Computed values

[DFT-PBEsol] tetragonal Mo4Ir3Rh [#139]: near-Fermi-level density of states (DOS, window half-width ≈ 0.4 eV) = 0.618 states/eV per atom, G_VRH = 189.3 GPa, Young's modulus (Voigt–Reuss–Hill average) = 476.9 GPa, maximum zone-centre phonon frequency ω_max of the modelled cell = 216.9 cm-1, ΔE_mix vs. P4/mmm MoIr and P4/mmm MoRh = -3.070 meV per atom, ν (Hill average) = 0.259
[DFT-r2SCAN] tetragonal Ta4Nb7Mo [#139]: near-Fermi-level density of states (DOS, window half-width ≈ 0.4 eV) = 1.236 states/eV per atom
[PBEsol+U] PrNiO3 [R-3c] (remark: doubtful: the run may have ended in a false, metastable or unconverged electronic or spin state): near-Fermi-level density of states (DOS, window half-width ≈ 0.4 eV) = 0.610 states/eV per atom, DOS spin polarization near E_F = 99.99 %, largest atomic spin magnetic moment = 1.557 μ_B
[DFT-PBEsol] orthorhombic Sn (tin) [#69]: near-Fermi-level density of states (DOS, window half-width ≈ 0.4 eV) = 0.548 states/eV per atom, maximum zone-centre phonon frequency ω_max of the modelled cell = 98.15 cm-1, Drude ħω_p (rms average over x, y and z) = 11.41 eV, directionally averaged resistivity–mean free path product = 5.943 10⁻¹⁶ Ω m²
[DFT-PBEsol] orthorhombic Sn3Pb2Si3 [#38]: near-Fermi-level density of states (DOS, window half-width ≈ 0.4 eV) = 0.198 states/eV per atom, maximum zone-centre phonon frequency ω_max of the modelled cell = 383.0 cm-1
[DFT-PBEsol] orthorhombic HfGa3 [#69]: near-Fermi-level density of states (DOS, window half-width ≈ 0.4 eV) = 0.282 states/eV per atom
[DFT-PBEsol] monoclinic Ge5C [#4], +4.5% uniaxial strain along [010], other dimensions held: near-Fermi-level density of states (DOS, window half-width ≈ 0.4 eV) = 0.328 states/eV per atom
[WC] monoclinic Ti2Mg [#12] (remark: doubtful: the average over energy may be far from the value at the Fermi level itself, and can even change the other way): near-Fermi-level density of states (DOS, window half-width ≈ 0.4 eV) = 0.757 states/eV per atom
[DFT-r2SCAN] WMn2Pt [P4/mmm]: near-Fermi-level density of states (DOS, window half-width ≈ 0.4 eV) = 0.625 states/eV per atom, DOS spin polarization near E_F = -45.90 %, largest atomic spin magnetic moment = 2.670 μ_B
[r²SCAN+D3(BJ)] monoclinic Y6AsPS4 [#12]: near-Fermi-level density of states (DOS, window half-width ≈ 0.4 eV) = 0.358 states/eV per atom, ΔE_mix vs. P-3m1 Y3AsS2 and P-3m1 Y3PS2 = 0.883 meV per atom
[DFT-r2SCAN] orthorhombic BaSrMn2Sn2Sb2 [#38]: near-Fermi-level density of states (DOS, window half-width ≈ 0.4 eV) = 0.454 states/eV per atom, DOS spin polarization near E_F = -10.57 %, maximum zone-centre phonon frequency ω_max of the modelled cell = 193.5 cm-1, largest atomic spin magnetic moment = 4.275 μ_B, ΔE_mix vs. Cmcm BaMnSnSb and Cmcm SrMnSnSb = 2.757 meV per atom
[HSE12+SOC] orthorhombic TiTe2 (titanium ditelluride) [#60]: near-Fermi-level density of states (DOS, window half-width ≈ 0.4 eV) = 0.381 states/eV per atom
[optB88-vdW] orthorhombic WAlSe4 [#65]: near-Fermi-level density of states (DOS, window half-width ≈ 0.4 eV) = 0.671 states/eV per atom
[DFT-r2SCAN] monoclinic Pd2AgAu [#10]: near-Fermi-level density of states (DOS, window half-width ≈ 0.4 eV) = 0.585 states/eV per atom, maximum zone-centre phonon frequency ω_max of the modelled cell = 197.9 cm-1, ΔE_mix vs. R-3m PdAg and R-3m PdAu = -19.37 meV per atom
[PBEsol+SOC] LaNdRh4Pt6 [Immm]: near-Fermi-level density of states (DOS, window half-width ≈ 0.4 eV) = 1.230 states/eV per atom, largest atomic spin magnetic moment = 2.878 μ_B, largest absolute orbital contribution to an atom's magnetic moment = 1.885 μ_B
[DFT-r2SCAN] monoclinic Y5Pb2O12 [#12]: near-Fermi-level density of states (DOS, window half-width ≈ 0.4 eV) = 0.718 states/eV per atom